Lu2NbPO8 [P-42m, no. 111] / r2SCAN+D3(BJ) / electron effective mass: 2.43 m₀
chalcopyrite zinc silicon nitride / r2SCAN+D3(BJ) / electron effective mass: 0.33 m₀
AgBSe2 [I-42d, no. 122] / hybrid DFT (HSE06) / electron effective mass: 0.35 m₀
BaSrHf3Se8 [Cm, no. 8] / r2SCAN+D3(BJ) (remark: doubtful) / electron effective mass: 0.60 m₀